compound; space group; theory; result
Sr2Np2N5; Ima2; DFT-r2SCAN; "n-type DOS effective mass 8.2 m₀; conduction-band effective DOS at 300 K 5.9e+20 cm^-3; E(next same-spin CB) − E(lowest CB) 0.00 eV; effective mass (holes) 7.4 m₀; m_dh* 6.8 m₀; VB effective density of states at 300 K 4.5e+20 cm^-3"
Cs4Zn2PbSn; #38; DFT-r2SCAN; "n-type DOS effective mass 1.0 m₀; conduction-band effective DOS at 300 K 2.5e+19 cm^-3; energy separation between the two lowest conduction bands 0.01 eV; effective mass (holes) 1.4 m₀; m_dh* 1.6 m₀; VB effective density of states at 300 K 5e+19 cm^-3"
C6H13O3PSe; #9; r2SCAN+rVV10; "n-type DOS effective mass 4.1 m₀; conduction-band effective DOS at 300 K 2.1e+20 cm^-3; energy separation between the two lowest conduction bands 0.02 eV; m_dh* 23 m₀; VB effective density of states at 300 K 2.7e+21 cm^-3; VB1–VB2 splitting 0.00 eV"
BeCr2Se4; #227; DFT-r2SCAN; "n-type DOS effective mass 1.7 m₀; conduction-band effective DOS at 300 K 5.4e+19 cm^-3; E(next same-spin CB) − E(lowest CB) 0.07 eV; effective mass (holes) 1.2 m₀; m_dh* 2.1 m₀; VB effective density of states at 300 K 7.5e+19 cm^-3"
AlPNCl5; #2; r2SCAN+rVV10; "n-type DOS effective mass 8.1 m₀; conduction-band effective DOS at 300 K 5.8e+20 cm^-3; energy separation between the two lowest conduction bands 0.08 eV; effective mass (holes) 4.2 m₀; m_dh* 6.6 m₀; VB effective density of states at 300 K 4.2e+20 cm^-3"
CaTiSn(PO4)3; #161; r2SCAN+U; "n-type DOS effective mass 0.54 m₀; conduction-band effective DOS at 300 K 9.9e+18 cm^-3; E(next same-spin CB) − E(lowest CB) 0.23 eV; absolute energy difference between the majority- and minority-spin conduction band edges 0.01 eV; effective mass (holes) 26 m₀; m_dh* 9.1 m₀"
RbIrPoO6; #149; DFT-r2SCAN; "n-type DOS effective mass 8.5 m₀; conduction-band effective DOS at 300 K 6.2e+20 cm^-3; E(next same-spin CB) − E(lowest CB) 0.11 eV; effective mass (holes) 1.1 m₀; m_dh* 2.8 m₀; VB effective density of states at 300 K 1.2e+20 cm^-3"
LaYCr2O8; #119; r2SCAN+U; "n-type DOS effective mass 5.3 m₀; conduction-band effective DOS at 300 K 3.1e+20 cm^-3; E(next same-spin CB) − E(lowest CB) 0.03 eV; absolute energy difference between the majority- and minority-spin conduction band edges 0.74 eV; effective mass (holes) 5.9 m₀; m_dh* 11 m₀"